Calculated properties

Crystal & Space group & Functional & Result & measured \\
\hline
Li2C6(CO3) & P-3c1 & DFT-HSE06 & theoretical smallest direct band-gap energy Eg,dir 0.13 eV & - \\
Sr2CoTaO6 & P-62c & DFT-HSE06 & theoretical smallest direct band-gap energy Eg,dir 4.39 eV; theoretical energy gap including spin-orbit interaction 4.31 eV & - \\
Sb2O5 & Pnn2 & DFT-HSE06 & theoretical smallest direct band-gap energy Eg,dir 2.66 eV; theoretical energy gap including spin-orbit interaction 2.66 eV; crystal density 6.37 g/cm³; formation energy with respect to competing phases 55 meV atom⁻¹ & Sb2O5 (C2/c): density = 6.7 g/cm³; Sb2O5 (phase not stated): band gap = 3.0 eV (anodic passive film on the metal) \\
GeSi7 & R-3m & DFT-HSE06 & theoretical smallest direct band-gap energy Eg,dir 1.08 eV; theoretical energy gap including spin-orbit interaction 1.05 eV & - \\
CdBe2Se3 & Fdd2 & DFT-HSE06 & theoretical smallest direct band-gap energy Eg,dir 3.38 eV; theoretical energy gap including spin-orbit interaction 3.27 eV & - \\
HgCd(OH)2F2 & P21 & HSE06+D3 & theoretical smallest direct band-gap energy Eg,dir 2.97 eV; theoretical energy gap including spin-orbit interaction 2.62 eV; crystal density 6.79 g/cm³; formation energy with respect to competing phases 12 meV atom⁻¹ & - \\
Sr3GeSe & Pnma & DFT-HSE06 & theoretical smallest direct band-gap energy Eg,dir 0.67 eV; theoretical energy gap including spin-orbit interaction 0.64 eV & - \\
Ba2CuScO3Te & P4/nmm & HSE06+D3 & theoretical smallest direct band-gap energy Eg,dir 2.09 eV; theoretical energy gap including spin-orbit interaction 1.85 eV; crystal density 6.39 g/cm³; formation energy with respect to competing phases -21 meV atom⁻¹ & - \\
YAlO3 & Pnma & DFT-HSE06 & theoretical smallest direct band-gap energy Eg,dir 7.46 eV; crystal density 5.37 g/cm³; formation energy with respect to competing phases 7 meV atom⁻¹ & density = 5.35 g/cm³ (orthorhombic perovskite) \\
MgNi2O3 & Immm & DFT-HSE06 & theoretical smallest direct band-gap energy Eg,dir 5.00 eV; crystal density 5.75 g/cm³; formation energy with respect to competing phases 4 meV atom⁻¹ & - \\
Ba2PbGe2O7 & P-1 & DFT-HSE06 & theoretical smallest direct band-gap energy Eg,dir 4.77 eV & - \\
Zn2NiFe3O8 & C2/m & r2SCANh & theoretical smallest direct band-gap energy Eg,dir 1.69 eV; crystal density 5.52 g/cm³; formation energy with respect to competing phases 25 meV atom⁻¹ & - \\
BaPb2As2 & R-3m & DFT-HSE06 & theoretical smallest direct band-gap energy Eg,dir 0.11 eV & - \\
Hf3SnO2(AsO4)4 & Cm & DFT-HSE06 & theoretical smallest direct band-gap energy Eg,dir 5.12 eV; theoretical energy gap including spin-orbit interaction 5.07 eV & - \\
Li3GeBO5 & P21/c & B3LYP & theoretical smallest direct band-gap energy Eg,dir 6.96 eV; theoretical energy gap including spin-orbit interaction 6.85 eV; crystal density 3.34 g/cm³ & - \\
sulvanite-type copper vanadium telluride & - & DFT-HSE06 & theoretical smallest direct band-gap energy Eg,dir 1.35 eV; theoretical energy gap including spin-orbit interaction 1.05 eV & - \\